Computed values

compound	symmetry	system	measured	functional	calculated band gap [eV]
21R-SiC	R3m	at 4 GPa	SiC (21R, R3m) at ambient pressure: band gap 2.86 eV (exciton energy gap, at 4.2 or 6 K)	LDA	1.88